Computed values

When vacancy-mediated migration of niobium in AuAl₂ (purple plague) (space group Fm-3m, #225) (substituting for Al, as a complex with a vacant Al site) is calculated with r2SCAN, the QTAIM charge of Nb in the ground-state configuration is 0.58 e, the magnetic moment of Nb in the lowest-energy state is 0 μB, the defect relaxation volume in the ground state is 1.7 Å³, the minimum Nb-Al distance in the ground state is 2.71 Å and the minimum Nb-Au distance in the ground state is 2.99 Å.
When single Nb atom on free-standing monolayer 1H-WS₂ with one S of the top layer substituted by O (adatom binding site reached from the lower side) is calculated with r2SCAN+rVV10, the net Bader charge of Nb is 0.99 e, the Hirshfeld magnetic moment of Nb is 2.91 μB, the N↑ − N↓ is 5 μB, the closest Nb–S distance is 2.40 Å and the closest Nb–W distance is 2.99 Å.
We ran r2SCAN on vacancy-mediated migration of niobium in Ni₂Al₃ (space group P-3m1, #164) (substituting for Ni, as a complex with a vacant Ni site) and found that its QTAIM (Bader) net atomic charge of Nb at the saddle point is -0.32 e, its Nb magnetic moment at the saddle point is 0 μB, its V_rel (saddle point) is 13.3 Å³, its nearest niobium-aluminum distance at the transition state is 2.58 Å and its nearest niobium-nickel distance at the transition state is 2.64 Å.
When Nb_i in amorphous W₅₀Si₂₀N₃₀ (inserted into the largest voids, then relaxed, average over sites) is calculated with r2SCAN (remark: a learned potential made the glass), the net Bader charge on Nb at the saddle point of the lowest-barrier jump is 1.24 e, the Bader atomic volume of Nb at the saddle point of the lowest-barrier jump is 13.3 Å³, the magnetic moment of Nb at the easiest hop's saddle is 0 μB and the d_NN(Nb) at the saddle point of the lowest-barrier hop is 2.08 Å.
We ran r2SCAN on vacancy-mediated migration of niobium in TiAl₃ (titanium trialuminide) (space group I4/mmm, #139) (from substitutional Nb on the Al sublattice plus an Al vacancy, the most stable pair having Nb on an Ti site) and found that its QTAIM charge of Nb in the ground-state configuration is -0.34 e, its magnetic moment of Nb in the lowest-energy state is 0.06 μB, its defect relaxation volume in the ground state is 1.2 Å³, its minimum Nb-Al distance in the ground state is 2.66 Å and its minimum Nb-Ti distance in the ground state is 2.76 Å.